[one-shot HSE06 on r2SCAN+rVV10 orbitals and geometries] vacuum-separated Hf₀.₅Zr₀.₅O₂ (011) slab containing 12 cation planes and constructed from the antipolar orthorhombic structure (space group Pbca), indexed on a 10.0 × 5.2 × 5.1 Å cell, Hf and Zr in alternate planes, bare (remark: this method missed its lab check; the k-mesh can miss a band edge): ionisation potential from the bulk valence band maximum at the higher-vacuum-level face = 7.67 eV, E_vac − E_VBM(bulk) on the side with the lower vacuum level = 7.54 eV
[one-shot HSE06 on r2SCAN+rVV10 orbitals and geometries] free-standing (110)-oriented anatase TiO₂ film (I41/amd, 12 cation layers thick), with 1 HF taken up on each face per 25 Å² cell (remark: not checked against measurements; sensitive to the arrangement of H; the k-mesh can miss a band edge): two-surface average ionization energy (IE) = 9.82 eV